The Ti$_\text{V}$ defect in beta-manganese(II) pyrovanadate (C2/m) (25% Ti) was studied in DFT-PBE, where its a equals 6.381 Å, its lattice constant b equals 8.733 Å, its c equals 5.099 Å, its avg. dopant–NN distance (4 neighbors) equals 1.863 Å and its relative change in mean atomic volume equals -0.096 %. The N$_\text{C}$ defect (site 5 of 6) in TaTi$_{2}$Si$_{3}$C$_{6}$ (P3m1) (4.17% N) was studied in DFT (LDA) (remark: doubtful), where its DOS near E$_{F}$ (about ±0.4 eV) equals 0.172 states/eV per atom. The (110) surface of cadmium pyrovanadate (C2/m) (16.6 Å film) was studied in PBE0, where its EA equals 3.77 eV. The (11-20) surface of MgHgS$_{2}$ (R3m) (4.1 Å film) was studied in DFT (LDA), where its theoretical bandgap equals 2.49 eV. The (010) surface of Hg$_{2}$ZnTe$_{3}$ (Imm2) (13.7 Å film) was studied in DFT-HSE06, where its EA equals 4.27 eV. Within DFT-PBE, the (110) surface of molybdenum monocarbide (F-43m) (11.5 Å film) is found to have a work function of 4.83 eV. Experimentally, MoC (phase not stated) has a work function of 3.8 eV. zinc-blende GeC (F-43m) was studied in GFN1-xTB (tight binding), where its mixing energy relative to C and Ge in the Fd-3m structure equals 1050 meV atom⁻¹. Al6N5P (Cm) was studied in HSE06@PBE, where its theoretical largest energy gap near the Fermi level equals 1.569 eV and its theoretical energy gap between occupied and unoccupied states equals 1.569 eV. Sb substituting for As in rock-salt SnAs (Fm-3m) (3.7% Sb) was studied in DFT-r2SCAN, where its a equals 5.768 Å, its avg. dopant–NN distance (6 neighbors) equals 2.980 Å and its relative change in mean atomic volume equals 0.908 %. The neutral V$_\text{Ge}$ defect in GeSi$_{2}$O$_{6}$ (C2) (36-atom cell, from the pure elements) was studied in r2SCAN+rVV10 (remark: doubtful: it includes the strain energy of another functional's geometry), where its defect formation energy equals 12.77 eV. Within PBE+D2, the (001) surface of B27 titanium monosilicide (5.0 Å film) (remark: doubtful: it includes the strain energy of another functional's geometry) is found to have an E$_{surf}$ of 2.78 J/m^2. Within DFT-PBE, the (100) surface of WGeSi (I4mm) (8.1 Å film) is found to have a DOS near E$_{F}$ (about ±0.2 eV) of 0.542 states/eV per atom. Within WC, the (100) surface of Sn$_{3}$Ge$_{2}$ (P4/mbm) (4.0 Å film) is found to have a DOS near E$_{F}$ (about ±0.2 eV) of 0.461 states/eV per atom. The (100) surface of Zr$_{2}$SiGe (Pmn2$_{1}$) (5.7 Å film) was studied in r2SCAN+D3(BJ), where its work function equals 3.72 eV. monoclinic indium orthoniobate was studied in DFT-r2SCAN, where its theoretical largest energy gap near the Fermi level equals 3.749 eV and its theoretical energy gap between occupied and unoccupied states equals 3.749 eV. Within PET-OMat-S (machine-learned potential), a neutral In vacancy (site 2 of 3) in In3AlN4 (P3m1) (32-atom cell, from the pure elements) is found to have a defect formation energy of 5.79 eV. Within DFT-r2SCAN, the (100) surface of MnFeNi$_{2}$ (I-4m2) (7.1 Å film) (remark: doubtful: it includes the strain energy of another functional's geometry) is found to have an E$_{surf}$ of 2.22 J/m^2. Within optB88-vdW, Hf$_{3}$TiSi$_{8}$ (C222) (remark: doubtful: it includes the strain energy of another functional's geometry) is found to have an alloy formation enthalpy from the Fddd parent compounds TiSi$_{2}$ and HfSi$_{2}$ of 12.70 meV atom⁻¹. The Cl$_\text{Se}$ defect in a sheet of In$_{2}$SeS (1 in 9) was studied in DFT-PBEsol (remark: doubtful), where its work function equals 3.91 eV. Within PBE+D3(BJ), InGaSe$_{2}$ (C2/m) is found to have an electron band mass of 0.19 mₑ. A film, in (10-11) orientation, of elemental antimony (about 11 Å thick) was studied in DFT-HSE06 (remark: doubtful: this k-mesh is coarse for a metal), where its work function equals 4.87 eV. The (11-20) surface of MgCd$_{2}$O$_{3}$ (P3m1) (6.9 Å film) was studied in DFT-PBEsol, where its theoretical smallest direct gap equals 1.162 eV. The (100) surface of TiNbO$_{4}$ (I-4m2) (7.8 Å film) was studied in revPBE, where its magnetic moment equals 0.00 μB/atom. Hf$_{2}$ZrTiO$_{8}$ (Pmm2) was studied in vdW-DF-cx, where its enthalpy of formation equals -3.48 eV per atom.